Computed values

Q: What does HSE06@PBE give for a two-dimensional (2D) nanosheet of molybdenum telluride MoTe2 (-1.6% in-plane uniaxial strain perpendicular to the shortest lattice vector)?
A: The ionization potential (IP) is 4.95 eV.

Task: estimate the r2SCAN result for a two-dimensional (2D) nanosheet of gallium telluride GaTe.
Answer: ionization potential (IP) 5.50 eV